DFT results

## ordered In0.5Ga0.5P0.75As0.25 [P3m1]
r2SCAN meta-GGA results
V/N: 23.6 Å³/atom

## ordered Hf0.6Zr0.4N [Cm], V_N (q = 0) center (site 3 of 5), 30-atom simulation cell, with respect to the elemental phases
DFT (PBEsol) results
formation energy E_f: 3.70 eV